Computed values

* Mo((CH₃)₃CN)2Cl₂* → Mo((CH₃)₃CN)Cl₂* + (CH₃)₃CN* on Mo(110) with 11.4 Si nm⁻² preadsorbed, surface cell area 1.75 nm²: rev-vdW-DF2 (remark: the barrier may be too high, as the path starts above the reactants' lowest state; the surface itself rearranges) dTS(Mo-N), breaking bond 2.90 Å, modulus of the imaginary harmonic frequency of the transition structure on a rigid slab 60 cm⁻¹, net charge on the adsorbate at the saddle point (Bader partitioning) -2.46 e, ΔE_ZPE‡ for the forward reaction -0.02 eV
* the reaction MoO2NBr* → MoO2Br* + N* on Mo/N-terminated β-Mo2N(001): rev-vdW-DF2 dTS(Mo-N), breaking bond 3.22 Å, modulus of the imaginary harmonic frequency of the transition structure on a rigid slab 161 cm⁻¹, net charge on the adsorbate at the saddle point (Bader partitioning) -1.92 e, ΔE_ZPE‡ for the forward reaction -0.02 eV